Simulation summary

| Crystal | Space group | Case | Theory | Remark | Result |
|---|---|---|---|---|---|
| clean Si(001)-(2×1) with one top-layer Ga neighbour that is not bonded to the reaction site, at the nearest like site | - | reaction Si2H6(g) → Si2H5* + H* (dissociative adsorption) at the two atoms of one dimer (bare Si and bare Si), lateral cell area of 2.36 nm² | HSE06-D3(BJ)//r2SCAN+rVV10 | r2SCAN+rVV10 missed its lab check on barriers | Ea from the adsorbed state 0.20 eV; transition-state energy relative to the separated reactants -0.57 eV; ΔE‡_rev 2.18 eV; maximum uphill energy along the reaction pathway, from any state to any later one 0.20 eV |
| amorphous SiO₂ surface with an OH density of 4.1 nm⁻² | - | bis(2,4-dimethylpentadienyl)ruthenium adsorbed on a full inhibitor layer of (dimethylamino)trimethylsilane (bound by SiMe3(NMe2) + H* → SiC3H9* + C2H7N; 2.8 per nm²), lateral cell area 1.45 nm², under 10 Pa of gas | transition-state theory on ωB97M-V//r2SCAN+rVV10 | not checked against measurements; one patch of a glass that a learned potential made; the slab has a lower form; with estimated vibrations | log10 θeq of the intact molecule at 250 °C, neglecting reactions -9.1 |
| the reaction Ir(C2H4)2(Cp)* → Ir(C2H4)2* + (Cp)* on Ir(211) | - | - | harmonic transition-state theory on RPBE//rev-vdW-DF2 | it probably has a faster way to split; DFT didn't follow the whole path | log10(k1/s⁻¹), forward step, T = 200 °C 9.1; log10(k1/s⁻¹), forward step, T = 300 °C 9.8; log10(k1/s⁻¹), forward step, T = 400 °C 10.4; log10 of the backward rate constant in site⁻¹ s⁻¹ at 300 °C and unit coverages -13.1; log10 γ at 300 °C, γ = reaction probability per gas-surface collision -1.9 |
| gaseous Mn(MeCp)(CO)2 | - | name: dicarbonyl(methylcyclopentadienyl)manganese | ωB97M-V//ωB97X-D3(BJ) | a ground state's spin is unsure | spin multiplicity of the ground state 3 |
| c-C5H5(a) + O(a) → c-[CCHCHCHCH](a) + OH(a) on Ru(101̄5) | - | - | harmonic transition-state theory on optB88-vdW//rev-vdW-DF2 | the same calculation in rev-vdW-DF2 missed its lab check on barriers | log10 of the site-normalized forward rate constant in s⁻¹ at unit coverages, 200 °C -2.4; log10 of the site-normalized forward rate constant in s⁻¹ at unit coverages, 300 °C 0.4; log10 of the site-normalized forward rate constant in s⁻¹ at unit coverages, 400 °C 2.3; log10 of the backward rate constant in site⁻¹ s⁻¹ at 300 °C and unit coverages 1.3 |
| H/O/TiN(111) with a full O layer on the next-layer N sites and an H:O ratio of 1:3, H sitting on O | - | HfCl4 adsorbed on a full inhibitor layer of trimethoxy(propyl)silane (bound by Si(nPr)(OMe)3 + H* → SiC5H13O2* + CH4O; 1.8 per nm²), lateral cell area 1.62 nm², under 10 Pa of gas | transition-state theory on rev-vdW-DF2//r2SCAN+rVV10 | not checked against measurements; with estimated vibrations | log10 θeq of the intact molecule at 250 °C, neglecting reactions -8.7 |
| ligand-exchange pathway from RhCl(PF₃)₂ + Al(CH₃)₃ to Rh(CH₃)(PF₃)₂ + Al(CH₃)₂Cl in the gas phase | - | - | ωB97X-D3(BJ) | - | ΔS_rxn at 298 K and 1 bar 9.5 J/(mol K); ZPE correction to ΔH_rxn 1.2 kJ/mol |
| m-hafnia | - | O vacancy defect, charge -1, spin 1/2, on the O site with 4 Hf at a mean 2.20 Å, about C1 symmetry, nucleus: Hf with 6 O at 2.08 to 2.26 Å, with the most spin | HSE06 | hardly checked against measurements for such a metal; the orbital term is left out, and may be large; the isotropic part lacks core polarization | smallest-magnitude principal value of the ¹⁷⁷Hf hyperfine tensor 1.63 MHz; ¹⁷⁷Hf HFC principal value Aii (second largest in magnitude) -14.4 MHz; ¹⁷⁷Hf principal hyperfine coupling constant (largest in magnitude) -22.1 MHz |
| zinc-blende CdS | F-43m | Ge on S's site, in the growth that favours it most, with chemical potentials relative to the elements of 0 eV for Ge and -1.61 eV for S | r2SCAN with HSE06 band edges | not checked against measurements | formation energy in the +3 charge state with the Fermi level at the valence band maximum -0.06 eV; formation energy in the +2 charge state with the Fermi level at the valence band maximum 0.59 eV; formation energy in the +1 charge state with the Fermi level at the valence band maximum 1.46 eV; formation energy in the 0 charge state with the Fermi level at the valence band maximum 2.43 eV; formation energy in the -1 charge state with the Fermi level at the valence band maximum 4.11 eV; formation energy in the -2 charge state with the Fermi level at the valence band maximum 6.63 eV |
| an isolated pair of neutral Cr and Rb atoms | - | lowest electronic state found, relative to the separate atoms | scalar-relativistic r2SCAN | not checked against measurements | interatomic potential at 0.25 Å 9283.3 eV; interatomic potential at 0.3 Å 6120.6 eV; interatomic potential at 0.35 Å 4171.1 eV; interatomic potential at 0.4 Å 2850.7 eV; interatomic potential at 0.45 Å 2020.8 eV; interatomic potential at 0.5 Å 1483.3 eV |
| aqueous-phase rupture of the Hf–N linkage in Hf(OH)₃-NHHf(OH)₃, a molecular model of surface-oxidised hafnium nitride, by HF together with H₃O⁺ | - | pathway with the new ligand coordinating to the metal first, 3 additional explicit waters, preformed etchant complex at 1 mol/L | PBE0-D3(BJ)/SMD//B3LYP-D4 | this method missed its lab check; no saddle was found, so a constrained structure stands in for it; includes the metal's uptake of water; the metal may hold too few waters; forms with a further bridge, which can be much lower, were left out | Gibbs free energy of TS2 (Hf–N bond cleavage) relative to the separated reactants at 25 °C -159.6 kJ/mol |
| 3C-silicon carbide | - | Cu atom occupying a C lattice site | G0W0@r2SCAN + r2SCAN relaxation energies | less sure for a partly filled d or f shell; a lower state may be missing; not converged with the cell's size; not checked against measurements | double donor level (2+/1+) above Ev 1.47 eV |
| shorted capacitor of polar (Pca21) Hf0.5Zr0.5O2 (001) on W(110) and under Mo(110) | - | 8 cation planes thick, ordered alloy, bcc W and bcc Mo strained to fit the film, abrupt single-domain model, polarization counted from cubic fluorite, at the top electrode | r2SCAN+rVV10 | this method missed its lab check; sensitive to the k-mesh; includes any change in the interface's bonding | ΔΦB for electrons (P away from electrode − P toward electrode) 0.25 eV; electron barrier for polarization away from the electrode minus that for polarization toward it, with the difference scaled to a thick film 0.25 eV; effective screening length 0.020 Å |
| wurtzite-structure Al₀.₆₇Sc₀.₃₃N with 16.7% of its cation sites occupied by B | - | biaxially strained (+1%) (0001) film, single Al₂₄Sc₁₆B₈N₄₈ SQS, coherent polarization reversal through the layered hexagonal phase | r2SCAN | - | Psp (half the switching charge along c) 95.3 μC/cm² |
| amorphous InGaZnO4 of low density (5.24 g/cm³) | - | O atom (bonded to 1 In, 1 Ga and 2 Zn at 1.88 to 2.16 Å), defect-free, quenched sample 7 | LAK on r2SCAN geometries | such values missed their lab check; a learned potential made the glass | C_Q (e²qQ/h) of ¹⁷O 2.17 MHz |
| isolated neutral Ge–Pb diatomic system | - | lowest state found, φ defined by V(r) = (Z_1Z_2e²/4πε_0r)φ(r) | scalar-relativistic r2SCAN | not checked against measurements; lacks spin-orbit coupling, which matters here | Coulomb screening function at an internuclear distance of 1.8 Å 0.000201; Coulomb screening function at an internuclear distance of 2 Å 1.58e-05; Coulomb screening function at an internuclear distance of 2.2 Å -9.61e-05; Coulomb screening function at an internuclear distance of 2.4 Å -0.000147 |